DFT results

According to LAK on r²SCAN geometries, an O atom (bonded to 3 In; 2.76 Å from the defect) at an O vacancy holding one H (charge -1; as H on metal; the missing O was bonded to 2 In and 2 Zn; nearest metals Zn at 1.8 Å, In at 2.1 Å, Zn at 2.1 Å, In at 2.4 Å and Ga at 3.3 Å) in amorphous InGaZnO₄ quenched at 270 K/ps (remark: such values missed their lab check; a learned potential made the glass; it may ionize in a larger cell; metals trap two of the electrons, and in HSE06 such forms are almost never as stable as charge +1) has a ¹⁷O quadrupolar coupling constant C_Q of 5.69 MHz.
At the r²SCAN level, an O atom (bonded to 2 In and 2 Zn; to 2 In and 1 Zn without the defect; 2.89 Å from the defect) at an O vacancy (charge +2; the missing O was bonded to 2 In and 2 Zn; nearest metals Zn at 2.0 Å, In at 2.4 Å, In at 2.4 Å, Zn at 3.0 Å and Ga at 3.4 Å) in non-crystalline In–Ga–Zn oxide with [In]:[Ga]:[Zn] = 1:1:2 (remark: such values missed their lab check; a learned potential made the glass; includes a lasting rearrangement of the glass) shows a ¹⁷O quadrupolar coupling constant C_Q of -2.22 MHz and an EFG tensor asymmetry of 0.35.
According to HSE06 on r²SCAN geometries, an O atom (bonded to 3 In and 1 Zn at 2.07 to 2.25 Å) in non-crystalline In–Ga–Zn oxide with [In]:[Ga]:[Zn] = 4:1:1 (melt-quench model no. 2, without defects) (remark: such values missed their lab check; a learned potential made the glass; the sign means little, as η is near 1) has a ¹⁷O quadrupolar coupling constant C_Q of 2.74 MHz.
According to HSE06 on r²SCAN geometries, an O atom (bonded to 3 In and 1 Ga; 3.09 Å from the defect) at interstitial H (charge +1; as a hydroxyl; nearest metals In at 2.5 Å, In at 2.6 Å, Zn at 2.8 Å, In at 3.1 Å and Ga at 3.3 Å) in amorphous In-Ga-Zn oxide (In:Ga:Zn = 10:1:1) (remark: such values missed their lab check; a learned potential made the glass; the sign means little, as η is near 1) has a ¹⁷O quadrupolar coupling constant C_Q of 2.49 MHz.
According to r²SCAN, an O atom (bonded to 3 In; 2.87 Å from the defect) at an O vacancy (charge 0; the missing O was bonded to 3 In; nearest metals In at 1.5 Å, In at 2.0 Å, In at 2.3 Å, In at 3.4 Å and In at 3.6 Å) in glassy In₂O₃ (remark: such values missed their lab check; a learned potential made the glass; it may ionize in a larger cell) has a ¹⁷O quadrupolar coupling constant C_Q of 5.36 MHz and an EFG tensor asymmetry of 0.18.
According to r²SCAN, an O atom (bonded to 1 Ga and 3 Zn; 2.97 Å from the defect) at an O vacancy (charge 0; the missing O was bonded to 2 In and 2 Zn; nearest metals Zn at 1.6 Å, Zn at 1.7 Å, In at 1.9 Å, In at 2.6 Å and Ga at 3.4 Å) in non-crystalline In–Ga–Zn oxide with [In]:[Ga]:[Zn] = 2:1:2 (remark: such values missed their lab check; a learned potential made the glass) has a ¹⁷O quadrupolar coupling constant C_Q of 2.29 MHz and an EFG tensor asymmetry of 0.80.
At the HSE06 on r²SCAN geometries level, an O atom (bonded to 1 In, 1 Ga and 2 Zn at 1.84 to 2.11 Å) in non-crystalline In–Ga–Zn oxide with [In]:[Ga]:[Zn] = 1:1:4 (melt-quench model no. 4, without defects) (remark: such values missed their lab check; a learned potential made the glass) shows a ¹⁷O quadrupolar coupling constant C_Q of -1.73 MHz.
At the HSE06 on r²SCAN geometries level, an O atom (bonded to 3 Ga at 1.83 to 1.96 Å) in non-crystalline In–Ga–Zn oxide with [In]:[Ga]:[Zn] = 1:3:2 (melt-quench model no. 1, without defects) (remark: such values missed their lab check; a learned potential made the glass) shows a ¹⁷O quadrupolar coupling constant C_Q of 4.64 MHz.
According to HSE06 on r²SCAN geometries, an O atom (bonded to 3 In and 1 Zn at 2.01 to 2.15 Å) in non-crystalline In–Ga–Zn oxide with [In]:[Ga]:[Zn] = 3:1:1 (melt-quench model no. 4, without defects) (remark: such values missed their lab check; a learned potential made the glass) has a ¹⁷O quadrupolar coupling constant C_Q of -1.34 MHz.
According to HSE06 on r²SCAN geometries, an O atom (bonded to 3 In and 1 Zn; 3.77 Å from the defect) at interstitial H (charge +1; as a hydroxyl; nearest metals Zn at 2.7 Å, In at 2.7 Å, In at 2.9 Å, Zn at 3.0 Å and In at 3.2 Å) in amorphous In-Zn oxide (In:Zn = 2:1) (remark: such values missed their lab check; a learned potential made the glass) has a ¹⁷O quadrupolar coupling constant C_Q of 2.75 MHz.
At the r²SCAN level, an O atom (bonded to 3 Ga; 2.59 Å from the defect) at interstitial H (charge -1; as H on metal; nearest metals Ga at 1.6 Å, Ga at 2.5 Å, Ga at 2.6 Å, Ga at 2.8 Å and Ga at 3.7 Å) in amorphous Ga2O3 (remark: such values missed their lab check; a learned potential made the glass; usually not the lowest form at this charge; includes a lasting rearrangement of the glass) shows a ¹⁷O quadrupolar coupling constant C_Q of 5.18 MHz and an EFG tensor asymmetry of 0.57.
According to r²SCAN, an O atom (bonded to 2 In, 1 Ga and 1 Zn; to 3 In and 1 Zn without the defect; 2.68 Å from the defect) at an O vacancy holding one H (charge -1; as H on metal; the missing O was bonded to 3 In and 1 Zn; nearest metals Zn at 1.8 Å, In at 2.2 Å, In at 2.7 Å, In at 2.8 Å and In at 3.4 Å) in amorphous In-Ga-Zn oxide (In:Ga:Zn = 2:1:1) (remark: such values missed their lab check; a learned potential made the glass; it may ionize in a larger cell; metals trap two of the electrons, and in HSE06 such forms are almost never as stable as charge +1; the sign means little, as η is near 1) has a ¹⁷O quadrupolar coupling constant C_Q of 2.00 MHz and an EFG tensor asymmetry of 0.93.